{"compound": "cubic BAs", "space_group": "F-43m", "system": "Ti on B's site, neutral, 1 unpaired electron, Ti relaxed off the site, like an interstitial beside a vacancy", "method": "GGA-PBEsol", "remark": "its small supercell probably lowers the symmetry; rough, as its electronic state depends on the k-points; sensitive to a small gap between the defect's levels", "Ti–As bond-stretching force constant (4th closest As atom among the neighbours of Ti and of its original site) [eV/Å²]": 6.2, "Ti–As bond-stretching force constant (5th closest As atom among the neighbours of Ti and of its original site) [eV/Å²]": 6.4, "Ti–As bond-stretching force constant (6th closest As atom among the neighbours of Ti and of its original site) [eV/Å²]": 5.3, "Ti–As bond-stretching force constant (7th closest As atom among the neighbours of Ti and of its original site) [eV/Å²]": 0.6}